Simulation summary

| Formula | Case | Functional | Remark | Absolute IR intensity A per cell (E-field perpendicular to the surface) [km/mol] |
|---|---|---|---|---|
| α-cristobalite SiO2(101) with a single-silanol density of 4.9 nm⁻² | band of the Si-O stretch of OH bonded to Si (mixed with the bend of OH bonded to Si; motion of the slab's own bonds; the lower in wavenumber of 2 such; one mode per cell) at the reacting site after the step O-H* + Hf(MeCp)2Me(OMe) → O-Hf(MeCp)Me(OMe)* + MeCpH, 1.6 nm² cell | PBEsol | not checked against measurements; the product may have lower forms | 71 |